1. aqueous-phase Si–N bond scission in the SiCN cluster model Si(CH₃)₂(NH₂)-NHSiH₃ by HF in the presence of HCl, with 3 extra water molecules treated explicitly, 1 mol L⁻¹ preassembled etchant, via an associative pathway: ωB97M-V/SMD//B3LYP-D4 (remark: this method missed its lab check; the vibrations don't confirm a saddle) ΔE_el of the Si–N bond-breaking transition state TS3 vs. separated reactants -139.9 kJ/mol
2. oxidative attack of Br₂ on the Zn–S bond of the Zn(OH)(H₂O)₂–SH cluster model of ZnS in water, reactants plus 3 explicit H2O, etchant conc. 1 M, multistep oxidative route: ωB97M-V/SMD//B3LYP-D4 (remark: this method missed its lab check; the vibrations don't confirm a saddle; includes the metal's uptake of water; the metal may hold too few waters) ΔE‡_elec (separated reactants → TS3, Zn–Br bond formation) -221.2 kJ/mol